Calculated properties

## L21 Au2ZrIn
r2SCAN + Boltzmann transport with electron-phonon scattering results
remark: this method missed its lab check on Hall coefficients for a constant mean free path
low-field Hall coefficient R0 at T = 295 K: -4.68 ×10⁻¹⁰ m³/C
Hall mobility limited by electron-phonon scattering at T = 295 K: 19 cm²/Vs

## beta-NbPd3, DFT-r2SCAN optimised structure, c0 < a0 < b0
HSE06 + Boltzmann transport with a constant mean free path results
remark: the same calculation in r2SCAN missed its lab check; a component's sign depends on the scattering that is assumed; so anisotropic that a polycrystal's value can lie far from the mean
ordinary Hall effect (OHE) coefficient in a weak a-axis magnetic field at 295 K (negative for electrons): 2.71 ×10⁻¹⁰ m³/C
ordinary Hall effect (OHE) coefficient in a weak b-axis magnetic field at 295 K (negative for electrons): -2.31 ×10⁻¹⁰ m³/C
ordinary weak-field Hall coefficient at 295 K with the field along the c axis (negative for electron-like carriers): 4.73 ×10⁻¹⁰ m³/C
ordinary ⟨RH⟩ (295 K, B → 0, orientation average): 1.71 ×10⁻¹⁰ m³/C

## tetragonal ScCu2 [I4/mmm, #139]
RPBE + Boltzmann transport with electron-phonon scattering results
remark: the same calculation in r2SCAN missed its lab check on Hall coefficients for a constant mean free path
ordinary Hall effect (OHE) coefficient in a weak a-axis magnetic field at 295 K (negative for electrons): -2.39 ×10⁻¹⁰ m³/C
ordinary weak-field Hall coefficient at 295 K with the field along the c axis (negative for electron-like carriers): 1.38 ×10⁻¹⁰ m³/C
ordinary ⟨RH⟩ (295 K, B → 0, orientation average): -1.13 ×10⁻¹⁰ m³/C
phonon-limited μH at 295 K (from directional averages): 9.3 cm²/Vs

## hcp lead, r²SCAN geometry
r2SCAN + spin-orbit coupling + Boltzmann transport with a constant relaxation time results
remark: the same calculation in r2SCAN missed its lab check on Hall coefficients for a constant mean free path; a component's sign depends on the scattering that is assumed
ordinary Hall effect (OHE) coefficient in a weak a-axis magnetic field at 295 K (negative for electrons): 0.143 ×10⁻¹⁰ m³/C
ordinary weak-field Hall coefficient at 295 K with the field along the c axis (negative for electron-like carriers): -0.288 ×10⁻¹⁰ m³/C
ordinary ⟨RH⟩ (295 K, B → 0, orientation average): -0.001 ×10⁻¹⁰ m³/C

## LiGa [Fd-3m], r2SCAN structure
r2SCAN + Boltzmann transport with a constant mean free path results
remark: this method missed its lab check; may not be converged; the bands' parts of the mean Hall coefficient nearly cancel, so unequal scattering could change even its sign
low-field Hall coefficient R0 at T = 295 K: 8.66 ×10⁻¹⁰ m³/C

## rock salt hafnium nitride [Fm-3m, #225], r²SCAN geometry
LAK + Boltzmann transport with a constant mean free path results
remark: the same calculation in r2SCAN missed its lab check
low-field Hall coefficient R0 at T = 295 K: -1.18 ×10⁻¹⁰ m³/C

## NbRh3 [P63/mmc], r2SCAN structure
PBEsol + Boltzmann transport with a constant relaxation time results
remark: the same calculation in r2SCAN missed its lab check on Hall coefficients for a constant mean free path; may not be converged
ordinary Hall effect (OHE) coefficient in a weak a-axis magnetic field at 295 K (negative for electrons): 2.02 ×10⁻¹⁰ m³/C
ordinary weak-field Hall coefficient at 295 K with the field along the c axis (negative for electron-like carriers): 4.62 ×10⁻¹⁰ m³/C
ordinary ⟨RH⟩ (295 K, B → 0, orientation average): 2.89 ×10⁻¹⁰ m³/C

## orthorhombic BaAu2In2 [Pnma, #62], relaxed using the r2SCAN functional, b the shortest axis and c the longest
LAK + Boltzmann transport with a constant mean free path results
remark: the same calculation in r2SCAN missed its lab check; so anisotropic that a polycrystal's value can lie far from the mean
ordinary Hall effect (OHE) coefficient in a weak a-axis magnetic field at 295 K (negative for electrons): 1.25 ×10⁻¹⁰ m³/C
ordinary Hall effect (OHE) coefficient in a weak b-axis magnetic field at 295 K (negative for electrons): 6.82 ×10⁻¹⁰ m³/C
ordinary weak-field Hall coefficient at 295 K with the field along the c axis (negative for electron-like carriers): 1.35 ×10⁻¹⁰ m³/C
ordinary ⟨RH⟩ (295 K, B → 0, orientation average): 3.14 ×10⁻¹⁰ m³/C